Q: What does transition-state theory on r2SCAN+rVV10 give for the reaction C2H3O2* + H2O → AcOH + OH* at a full inhibitor layer of acetic acid (bound by AcOH + NH2* → C2H3O2* + NH3; 4.3 per nm²) on amorphous Si3N4 with 4.3 NH2 and 4.3 NH per nm² (1.16 nm² cell, gas at 10 Pa) (remark: this method missed its lab check on layers' densities and losses; its edge-sharing tetrahedra may be unusually reactive; one patch of a glass that a learned potential made; the loss may only thin the layer; the saddle covers only part of the step; the slab has a lower form; the top comes before the co-reactant splits)?
A: The log10(net TOF / s⁻¹) at 150 °C, without competing reactions is -4.3, the log10(net TOF / s⁻¹) at 250 °C, without competing reactions is -3.5, the log10(net TOF / s⁻¹) at 350 °C, without competing reactions is -3.0 and the log10(net TOF / s⁻¹) at 450 °C, without competing reactions is -2.5.

Task: estimate the transition-state theory on r2SCAN+rVV10 result for the reaction [C6H5N]H* + HfCl4 → [C6H5N]HfCl3* + HCl at a full inhibitor layer of aniline (bound by aniline → C6H6N* + H*; 1.4 per nm²) on dried amorphous SiO2, with strained, exposed Si and 1.4 free OH per nm² (1.45 nm² cell, gas at 10 Pa) (remark: not checked against measurements; from a constrained structure, not a true saddle; one patch of a glass that a learned potential made; the slab has a lower form; with estimated vibrations).
Answer: log10(net TOF / s⁻¹) at 150 °C, without competing reactions -6.0, log10(net TOF / s⁻¹) at 250 °C, without competing reactions -4.6 and log10(net TOF / s⁻¹) at 350 °C, without competing reactions -4.0

Q: What does transition-state theory on r2SCAN+rVV10 give for the reaction NMe3 → C3H8N* + H* (by C-H scission; NMe3 = trimethylamine) on bare Ru(0001) surface (at a gas pressure of 10 Pa, in a 1.01 nm² simulation cell) (remark: this method missed its lab check on sticking probabilities; assumes that the H is carried off)?
A: The log10(net TOF / s⁻¹) at 150 °C, without competing reactions is 4.5, the log10(net TOF / s⁻¹) at 250 °C, without competing reactions is 4.5, the log10(net TOF / s⁻¹) at 350 °C, without competing reactions is 4.4 and the log10(net TOF / s⁻¹) at 450 °C, without competing reactions is 4.4.

Task: estimate the transition-state theory on rev-vdW-DF2//r2SCAN+rVV10 result for the reaction O-H* + Hf(MeCp)2Me(OMe) → O-Hf(MeCp)2Me* + MeOH (Hf(MeCp)2Me(OMe) = methoxo(methyl)bis(methylcyclopentadienyl)hafnium) at a full inhibitor layer of bis(dimethylamino)dimethylsilane (bound by SiMe2(NMe2)2 + H* → SiC4H12N* + C2H7N; 1.7 per nm²), less one molecule per cell, on amorphous HfO2 with 6.7 OH per nm² (1.19 nm² cell, gas at 10 Pa) (remark: not checked against measurements; a spectator ligand has slipped on or left its metal; one patch of a glass that a learned potential made; with estimated vibrations).
Answer: log10(net TOF / s⁻¹) at 150 °C, without competing reactions -4.6, log10(net TOF / s⁻¹) at 250 °C, without competing reactions -4.7 and log10(net TOF / s⁻¹) at 350 °C, without competing reactions -4.8

Q: What does transition-state theory on ωB97M-V//r2SCAN+rVV10 give for the reaction Ru(dmbd)(CO)2* + H2 → Ru(dmbd)(CO)(H2)* + CO (with the co-reactant's H-H bond parted) on amorphous Al2O3 with 7.2 OH per nm², carrying the product of Ru(dmbd)(CO)3 → Ru(dmbd)(CO)2* + CO (1.11 nm² cell, gas at 10 Pa) (remark: not checked against measurements; one patch of a glass that a learned potential made; the slab has a lower form; with estimated vibrations)?
A: The log10(net TOF / s⁻¹) at 150 °C, without competing reactions is -14.2, the log10(net TOF / s⁻¹) at 250 °C, without competing reactions is -11.0, the log10(net TOF / s⁻¹) at 350 °C, without competing reactions is -8.8 and the log10(net TOF / s⁻¹) at 450 °C, without competing reactions is -7.2.

Task: estimate the transition-state theory on r2SCAN+rVV10 result for the reaction Ru(EtCp)(dmpd) → C14H19Ru* + H* (by C-H scission, with the H going to the surface's N; Ru(EtCp)(dmpd) = (2,4-dimethylpentadienyl)(ethylcyclopentadienyl)ruthenium) on bare TiN(100) surface (at a gas pressure of 10 Pa, in a 1.16 nm² simulation cell) (remark: this method missed its lab check on sticking probabilities; the product can fall back, so it assumes a further step that takes 1 s; with estimated vibrations).
Answer: log10(net TOF / s⁻¹) at 150 °C, without competing reactions -9.0, log10(net TOF / s⁻¹) at 250 °C, without competing reactions -9.9, log10(net TOF / s⁻¹) at 350 °C, without competing reactions -10.5 and log10(net TOF / s⁻¹) at 450 °C, without competing reactions -10.9

Q: What does transition-state theory on r2SCAN+rVV10 give for the reaction HfCp(NMe2)3 → C11H22HfN3* + H* (by C-H scission; HfCp(NMe2)3 = (cyclopentadienyl)tris(dimethylamido)hafnium) at a full inhibitor layer of benzenethiol (bound by PhSH → C6H5* + S* + ½ H2; 2.0 per nm²) on bare W(110) surface (at a gas pressure of 10 Pa, in a 1.48 nm² simulation cell) (remark: not checked against measurements; a product has no bond to the surface, and might desorb; assumes that the H is carried off; with estimated vibrations)?
A: The log10(net TOF / s⁻¹) at 150 °C, without competing reactions is -1.2, the log10(net TOF / s⁻¹) at 250 °C, without competing reactions is -2.3 and the log10(net TOF / s⁻¹) at 350 °C, without competing reactions is -3.1.

Task: estimate the transition-state theory on optB88-vdW//r2SCAN+rVV10 result for the reaction Hf(NMe2)4 → C8H23HfN4* + H* (by C-H scission; Hf(NMe2)4 = tetrakis(dimethylamido)hafnium) at a full inhibitor layer of butanethiol (bound by BuSH → C4H9S* + ½ H2; 5.6 per nm²) on bare Cu(110) surface (at a gas pressure of 10 Pa, in a 1.08 nm² simulation cell) (remark: not checked against measurements; a surface atom is drawn up, over an unknown barrier; from a constrained structure, not a true saddle; the final products' energy is unknown; the inhibitors move aside, over an unknown barrier; with estimated vibrations).
Answer: log10(net TOF / s⁻¹) at 150 °C, without competing reactions -39.6, log10(net TOF / s⁻¹) at 250 °C, without competing reactions -33.1 and log10(net TOF / s⁻¹) at 350 °C, without competing reactions -28.6